DFT results

HISS run on zinc-blende GaP, mercury-on-gallium substitution, spin magnetic moments of 1 and 0 μB in charge states 0 and -1, respectively finished: generalized coordinate change ΔQ, charge states 0/-1 = 2.04 amu^½ Å, maximum atomic displacement between charge states 0 and -1 = 0.11 Å
HSE06 hybrid DFT run on near-interface In_Hf in an a-HfO2/a-In3GaZn2O8 stack, within a-HfO2, 5.6 Å beyond interface 2, first shell of 6 O (remark: one site in one model; a metastable level; involves a charge at which the stack's own anions bond to each other; this method missed its lab check; includes rebonding) finished: offset ΔQ of the potential energy minima in the configuration coordinate diagram, +1/0 = 6.9 amu^½ Å
r2SCAN meta-GGA run on zinc-blende Si0.5Ge0.5, silicon-site vacancy paired with an antimony-on-silicon substitution, ordered compound, not a random alloy, M_tot(q = 0) = 1 μB, M_tot(q = -1) = 2 μB (remark: the same atoms are lower as another defect; the spin is unsure) finished: generalized coordinate change ΔQ, charge states 0/-1 = 1.95 amu^½ Å, maximum atomic displacement between charge states 0 and -1 = 0.12 Å
HSE06 hybrid DFT run on interstitial H near the interfaces of the ZrO2/SiO2/Si(001) structure, d = 2.1 Å into a-SiO2 from the first SiO2/ZrO2 interface (interface 2), 1×O in the +1 state, 1×Zr in the -1 state (remark: one site in one model; one charge is only metastable; this method missed its lab check; includes rebonding) finished: offset ΔQ of the potential energy minima in the configuration coordinate diagram, 0/-1 = 8.2 amu^½ Å
HSE06 hybrid DFT run on near-interface In_Hf in an a-HfO2/a-In2O3 stack, within a-HfO2, 0.4 Å beyond interface 1, first shell of 6 O (remark: one site in one model; involves a charge at which the stack's own anions bond to each other; not converged with the cell's size; this method missed its lab check; includes rebonding) finished: offset ΔQ of the potential energy minima in the configuration coordinate diagram, +1/-1 = 18.6 amu^½ Å
HISS run on monoclinic Ga2O3, interstitial oxygen paired with interstitial hydrogen, total magnetization (μB): 1 for q = 0, 0 for q = -1, metastable minimum for q = -1 (remark: one charge is never the lowest (negative U)) finished: generalized coordinate change ΔQ, charge states 0/-1 = 4.05 amu^½ Å, maximum atomic displacement between charge states 0 and -1 = 0.37 Å
HISS run on bixbyite In2O3 in Ia-3, rhenium-on-indium substitution, In site surrounded by 6 O atoms averaging 2.19 Å away, m_tot(q = +3) = 1 μB, m_tot(q = +2) = 2 μB finished: generalized coordinate change ΔQ, charge states +3/+2 = 2.26 amu^½ Å, maximum atomic displacement between charge states +3 and +2 = 0.18 Å
HSE06 hybrid DFT run on N2OSi2 in Cmc2_1, titanium-on-silicon substitution, spin magnetic moments of 1 and 2 μB in charge states -1 and -2, respectively (remark: one charge is never the lowest (negative U)) finished: generalized coordinate change ΔQ, charge states -1/-2 = 1.58 amu^½ Å, maximum atomic displacement between charge states -1 and -2 = 0.21 Å
r2SCAN meta-GGA run on 4H-CSi, silicon-site vacancy paired with a chlorine-on-carbon substitution, hexagonal C site plus cubic (k) Si site, M(q = +1) = 2 μ_B, M(q = 0) = 1 μ_B (remark: the spin is unsure) finished: generalized coordinate change ΔQ, charge states +1/0 = 0.76 amu^½ Å, maximum atomic displacement between charge states +1 and 0 = 0.05 Å
HSE06 hybrid DFT run on anatase TiO2 in I41/amd, Mg on Ti's site, net spin 1 μB at charge +1 and 0 μB at charge 0 (remark: the same atoms are lower as another defect) finished: generalized coordinate change ΔQ, charge states +1/0 = 2.61 amu^½ Å, maximum atomic displacement between charge states +1 and 0 = 0.22 Å
HISS run on alpha-Al2O3 in R-3c, zinc-on-aluminum substitution, spin magnetic moments of 2 and 1 μB in charge states +1 and 0, respectively finished: generalized coordinate change ΔQ, charge states +1/0 = 3.10 amu^½ Å, maximum atomic displacement between charge states +1 and 0 = 0.23 Å
DD-r²SCAN run on periclase (MgO), interstitial oxygen, spin magnetic moments of 1 and 0 μB in charge states +1 and 0, respectively finished: generalized coordinate change ΔQ, charge states +1/0 = 1.89 amu^½ Å, maximum atomic displacement between charge states +1 and 0 = 0.24 Å
HSE06 hybrid DFT run on monoclinic HfO2 in P2_1/c, hafnium-site vacancy paired with a tungsten-on-hafnium substitution, spin magnetic moments of 0 and 1 μB in charge states 0 and -1, respectively (remark: one charge is never the lowest (negative U)) finished: generalized coordinate change ΔQ, charge states 0/-1 = 5.88 amu^½ Å, maximum atomic displacement between charge states 0 and -1 = 1.08 Å
HSE06 hybrid DFT run on B4 OZn, oxygen-site vacancy paired with a magnesium-on-zinc substitution, spin magnetic moments of 0 and 1 μB in charge states +2 and +1, respectively (remark: one charge is never the lowest (negative U); the pair isn't bound at some charges) finished: generalized coordinate change ΔQ, charge states +2/+1 = 6.07 amu^½ Å, maximum atomic displacement between charge states +2 and +1 = 0.47 Å
HISS run on diamond cubic Si in Fd-3m, substitutional zinc paired with substitutional gallium, spin magnetic moments of 1 and 0 μB in charge states 0 and -1, respectively finished: generalized coordinate change ΔQ, charge states 0/-1 = 1.32 amu^½ Å, maximum atomic displacement between charge states 0 and -1 = 0.09 Å
r2SCAN meta-GGA run on HfO4Si in I4_1/amd, vanadium-on-hafnium substitution, spin magnetic moments of 2 and 3 μB in charge states -1 and -2, respectively finished: generalized coordinate change ΔQ, charge states -1/-2 = 2.41 amu^½ Å, maximum atomic displacement between charge states -1 and -2 = 0.28 Å
HSE06 hybrid DFT run on GaInO4Zn in P2/m, lithium-on-zinc substitution paired with a fluorine-on-oxygen substitution, cation-ordered structure, O site coordinated by 3 In + 1 Zn (mean distance 2.12 Å), total magnetic moment 2 μB for q = +2 and 1 μB for q = +1 (remark: one charge would lose its carrier to a band) finished: generalized coordinate change ΔQ, charge states +2/+1 = 2.72 amu^½ Å, maximum atomic displacement between charge states +2 and +1 = 0.14 Å
HSE06 hybrid DFT run on interstitial O near the interface of amorphous ZrO2 on amorphous Al2O3, 4.9 Å into the amorphous Al2O3 from interface 1, bonded to 2 Al + 1 O at charge +2, bonded to 4 Al at charge -2 (remark: one site in one model; the glass itself may hold the carrier; not converged with the cell's size; this method missed its lab check; includes rebonding) finished: offset ΔQ of the potential energy minima in the configuration coordinate diagram, +2/+1 = 8.7 amu^½ Å
HISS run on alpha-quartz O2Si, zirconium-on-silicon substitution paired with a sulfur-on-oxygen substitution, total magnetization (μB): 0 for q = +2, 1 for q = +1, metastable minimum for q = +2 (remark: it has rearranged away from the named sites) finished: generalized coordinate change ΔQ, charge states +2/+1 = 7.78 amu^½ Å, maximum atomic displacement between charge states +2 and +1 = 0.73 Å
DD-r²SCAN run on rutile GeO2 in P42/mnm, N on O's site, net spin 1 μB at charge 0 and 0 μB at charge -1 finished: generalized coordinate change ΔQ, charge states 0/-1 = 1.77 amu^½ Å, maximum atomic displacement between charge states 0 and -1 = 0.14 Å
HSE06 hybrid DFT run on wurtzite BeO, boron-on-beryllium substitution, spin magnetic moments of 0 and 1 μB in charge states -1 and -2, respectively (remark: it has rearranged away from the named sites; one charge is never the lowest (negative U)) finished: generalized coordinate change ΔQ, charge states -1/-2 = 3.93 amu^½ Å, maximum atomic displacement between charge states -1 and -2 = 0.60 Å
r2SCAN meta-GGA run on beta-N4Si3, titanium-on-silicon substitution paired with a carbon-on-silicon substitution, total magnetization (μB): 0 for q = -2, 1 for q = -3, metastable minimum for q = -3 (remark: the spin is unsure) finished: generalized coordinate change ΔQ, charge states -2/-3 = 1.52 amu^½ Å, maximum atomic displacement between charge states -2 and -3 = 0.19 Å
HSE06 hybrid DFT run on H_i near the HfO2/InAs(001) interface with In termination, 6.2 Å into the InAs from interface 1, the upper cation-terminated (001) face of InAs against HfO2, bonded to 1 As at charge +1, bonded to 1 In at charge -1 (remark: one site in one model; one charge is only metastable; its depth differs with its charge; this method missed its lab check; includes rebonding) finished: offset ΔQ of the potential energy minima in the configuration coordinate diagram, 0/-1 = 11.0 amu^½ Å
HSE06 hybrid DFT run on baddeleyite (O2Zr), interstitial carbon, total magnetization (μB): 1 for q = -1, 0 for q = -2, metastable minimum for q = -1 (remark: one charge is never the lowest (negative U)) finished: generalized coordinate change ΔQ, charge states -1/-2 = 2.26 amu^½ Å, maximum atomic displacement between charge states -1 and -2 = 0.27 Å